Calculated properties

crystal	symmetry	method	result
VCrMnSi	F-43m	r²SCAN	unscreened Drude ħω_p 3.02 eV; position of the lowest plasmon resonance 21.31 eV; αs (opaque sample) 49 %; visible transmittance T_vis at a film thickness of 10 nm 15 %; average interband ε₂ between 800 and 2500 nm 13
FeCo2Ni	I-4m2	r²SCAN	unscreened Drude ħω_p 6.83 eV; lowest of the three principal unscreened plasma energies 6.53 eV; position of the lowest plasmon resonance 11.99 eV; plasmonic figure of merit −ε′/ε″ at 633 nm 0.29; αs (opaque sample) 33 %; visible transmittance T_vis at a film thickness of 10 nm 20 %